[PET-MAD (a learned potential)] a Σ3(112) grain boundary in W with B in hole 1 and Si for its tight atom, in a 2-fold cell: segregation energy normalised per defect = -0.825 eV, grain boundary energy per unit area = -0.337 J m-2, excess volume per unit area = 0.881 angstrom
[r²SCAN (our DFT code, relaxing)] Σ3(111) GB in Mo with S segregated to the small-volume substitutional site: segregation energy normalised per defect = -2.66 eV, excess volume per unit area = 0.941 angstrom, specific grain boundary resistance = 1.275 fΩ m²
[r²SCAN (VASP, relaxed, spin orbit: False)] In for Si in plane 4 (site 2, with 2 Ge and 2 Si as neighbours) at a contact of amorphous Ni0.50(Si,Ge)0.50 on Si0.5Ge0.5, sample 3: ΔE_seg (bulk reference) = -0.354 eV, change in n-type Schottky barrier height = 0.285 eV, extra volume due to the impurity atom = 8.15 Å^3
[r²SCAN (VASP, relaxed)] substitutional B on Si site 4 of plane 5, with 4 Si nearest neighbors, in sample 4 of an amorphous Ti₀.₃₃Si₀.₆₇ contact to Si: ΔE_seg (bulk reference) = 0.0478 eV, change in n-type Schottky barrier height = 1.05 eV, extra volume due to the impurity atom = -9.28 Å^3
[r²SCAN (our DFT code, relaxing)] Σ = 19 (331) grain boundary in Ir with Si inserted into cavity 1: segregation energy normalised per defect = -1.29 eV, excess volume per unit area = 0.824 angstrom, specific grain boundary resistance = 0.7455 fΩ m²
[r²SCAN (VASP, free layers: 2, k points: 12, layers: 4, spin orbit: False)] oxygen on Hf(0001): O chemisorption energy at 1/4 ML = -6.55 eV, work-function change Δφ at 1/4 monolayer = -0.36 eV, surface-normal vibrational wavenumber of O at 1/4 ML = 462 1/cm
[r²SCAN (VASP, relaxed)] Sn substituting for Si in atomic layer 2 of the interface between amorphous Ti₀.₅₀Si₀.₅₀ and Si (site 3, coordinated by 2 Ti and 3 Si, sample 23): ΔE_seg (bulk reference) = -0.212 eV, change in n-type Schottky barrier height = -0.0737 eV, extra volume due to the impurity atom = 8.09 Å^3
[kinetic Monte Carlo on PET-MAD (a learned potential)] oxygen on V(110), after 1000 L of O2 at 250 K: oxygen coverage = 0.93 ML
[r²SCAN (VASP, relaxed)] substitutional P on Ge site 1 of plane 2, with 4 Ge nearest neighbors, in sample 2 of an amorphous Ti₀.₅₀Ge₀.₅₀ contact to Ge: ΔE_seg (bulk reference) = -0.665 eV, change in n-type Schottky barrier height = -0.233 eV, extra volume due to the impurity atom = -1.98 Å^3
[PET-MAD (a learned potential)] N diffusing via the O-Si⁴⁺-O path in amorphous SiO₂ at a strain of +8.0% (model A, site 53, Si-O-Si bond angles of 132° and 145°): E_f (relative to the atom in c-Si) = 2.24 eV, energy change ΔE of the diffusion jump = 0.292 eV
[r²SCAN (our DFT code, on VASP's structure)] substitutional Se on Si site 2 of plane 2, with 4 Si nearest neighbors, in sample 4 of an amorphous Ni₀.₅₀Si₀.₅₀ contact to Si: ΔE_seg (bulk reference) = -1.48 eV, change in n-type Schottky barrier height = -0.553 eV
[r2SCAN] P-on-Si defect in atomic layer 4 (site 7, next to 4 Si atoms) of the Si/amorphous Ti₀.₅₀Si₀.₅₀ junction, wide sample 5: extra volume due to the impurity atom = -2.07 Å^3, energy change remaining after removal of the dopant = 0.0010 eV, absolute value of the volume change that persists after the dopant is removed = 0.083 Å^3
[the mean of r²SCAN and BEEF-vdW] adsorbed oxygen on a single-layer Ni skin on Cu(111) (slab strained by +1.2%) (remark: may be unconverged): work-function change Δφ at 1/4 monolayer = 0.74 eV
[PET-MAD (a learned potential)] O on Pt(111) under +5% strain: O chemisorption energy at 1/4 ML = -2.49 eV, O adsorption energy (θ = 1/4 → 1/2 ML) = -1.92 eV, adsorption energy E_ads of the O added between 1/2 and 1 ML = -1.02 eV, surface-normal vibrational wavenumber of O at 1/4 ML = 377 1/cm
[PET-MAD (a learned potential)] oxygen adsorbed on -4.8%-strained Al(111) with a subsurface Re layer: O chemisorption energy at 1/4 ML = -5.48 eV, O adsorption energy (θ = 1/4 → 1/2 ML) = -5.20 eV, adsorption energy E_ads of the O added between 1/2 and 1 ML = -6.05 eV, surface-normal vibrational wavenumber of O at 1/4 ML = 430 1/cm
[r²SCAN (our DFT code, relaxing)] Σ3(111) grain boundary in Cu with B at interstitial site 1: segregation energy normalised per defect = -0.256 eV, grain boundary energy per unit area = -0.725 J m-2, excess volume per unit area = 1.17 angstrom, specific grain boundary resistance = 0.5303 fΩ m²
[OrbMol (a learned potential, on PBE0 structures)] CHI insertion step at the H₃C–SiH₂SiH₃ bond: energy of the insertion transition state relative to the free reactants = 11.29 kJ/mol, E(products) − E(reactants) = -372.72 kJ/mol, singlet–triplet gap of the inserting species = 11.09 kJ/mol
[r²SCAN (VASP, relaxed)] substitutional In on Si site 2 of plane 4, with 4 Si nearest neighbors, in sample 3 of an amorphous Ti₀.₅₀Si₀.₅₀ contact to Si: ΔE_seg (bulk reference) = -0.788 eV, change in n-type Schottky barrier height = 0.596 eV, extra volume due to the impurity atom = 5.43 Å^3
[the mean of r²SCAN and BEEF-vdW] adsorbed oxygen on a single-layer Pd skin on Pt(111) (slab strained by +2%): O chemisorption energy at 1/4 ML = -1.35 eV, work-function change Δφ at 1/4 monolayer = 0.61 eV, energy of interchanging the first and second layers of the O-covered surface = 0.022 eV/atom
[a tunnelling model on HSE06+SOC] As for Si in plane 3 (site 4, with 4 Si as neighbours) at a contact of amorphous Ti0.50Si0.50 on Si, sample 17: log10 of the specific contact resistivity in Ω·cm² = -9.22
[PET-MAD (a learned potential, unrelaxed)] B for Ge in plane 3 (site 4, with 2 Ge and 2 Si as neighbours) at a contact of amorphous Ti0.50(Si,Ge)0.50 on Si0.5Ge0.5, sample 6: ΔE_seg (bulk reference) = 0.137 eV
[HSE06+SOC] substitutional Ga on Si site 5 (6 Ti and 3 Si neighbors) in the film of the amorphous Ti₀.₅₀Si₀.₅₀/Si contact (sample 2): ΔE_seg (bulk reference) = -0.649 eV, change in n-type Schottky barrier height = 0.00729 eV
[r²SCAN (VASP, on a learned potential's structure)] Si migration along O-Si⁴⁺-O in amorphous SiO₂ containing an oxygen vacancy (around site 13, Si-O-Si angles 120° and 151°): E_f (relative to the atom in c-Si) = 4.62 eV, energy change ΔE of the diffusion jump = 0.141 eV, diffusion barrier = 1.36 eV
[HSE06] C migration along O-Si⁴⁺-O at the Si(110)/SiO₂ interface under +6.0% strain (model A, around site 8, Si-O-Si angles 129° and 153°): energy change ΔE of the diffusion jump = -0.850 eV, diffusion barrier = 1.86 eV